DFT results

formula, symmetry, functional, ρ_calc [g/cc], E_hull (compound itself excluded from the hull) [meV per atom], cohesive energy Ec [eV/atom], density of states at the Fermi level [per eV per atom]
Nb2SnTe4, "P2_1/c, monoclinic", r2SCAN+rVV10, 6.91, -40, 4.38, 0.03